First-principles data

Compound, Symmetry, Case, Theory, Remark, Vacuum work function [eV], observed
V2Pt3Zn, P4/mmm, "(110) surface, 3.8 Å film", BEEF-vdW, -, 4.96, -
Ti2RuCoSi2, Pmn21, "(010) surface, 12.2 Å film", HISS, -, 4.95, -
AgCo2, "P-3m1, trigonal", "(10-10)-oriented surface, 9.1 Å film", DFT (LDA), -, 5.12, -
Sc3BC3, "P4/mmm, tetragonal", "(110)-oriented surface, 7.0 Å film", r²SCAN+rVV10, -, 3.72, -
Ta2Mo, I4/mmm, "(110) surface, 9.1 Å film", DFT (r2SCAN), -, 4.72, -
NiPtW, "I4mm, tetragonal", "(110)-oriented surface, 7.7 Å film", DFT-PBEsol, -, 4.97, -
Ga2Ta3Zr, "Fmm2, orthorhombic", "(110)-oriented surface, 4.5 Å film", AM05, -, 3.77, -
Ge2Si2C, Imm2, "(100) surface, 5.4 Å film", hybrid DFT (HSE06), "doubtful: the cells may differ in a second way, such as a distortion that only some of them made, so their differences needn't come from the stated change", 4.78, -
Mg2BaLi2Si2, "R-3m, rhombohedral", "(10-10)-oriented surface, 5.2 Å film", rMS-RPBEl, -, 2.55, -
CuPtNb, -, "(11-20)-oriented film, about 9 Å thick, with Mn for the outermost Cu", hybrid DFT (HSE06), -, 4.67, -
Ni2HfTe3, "C2/m, monoclinic", "(110)-oriented surface, 11.2 Å film", optPBE-vdW, -, 4.81, -
PtIr2Fe, "I-4m2, tetragonal", "(100)-oriented surface, 7.6 Å film", BLYP, -, 4.69, -
4H hexagonal silver, -, "(10-11)-oriented surface, 11.4 Å film", DFT (r2SCAN), -, 4.32, Ag (Fm-3m): work function = 4.7 eV (mean of literature values)
AlFe2Mo, "Fm-3m, cubic", "(110)-oriented surface, 10.2 Å film", DFT (r2SCAN), not the ground state; doubtful, 4.52, -
Al2Cu3, "R-3m, rhombohedral", "(10-11)-oriented surface, 7.0 Å film", AM05, -, 4.06, -
CrMoW, "P4/nmm, tetragonal", "(100)-oriented surface, 9.1 Å film", DFT (LDA), -, 4.39, -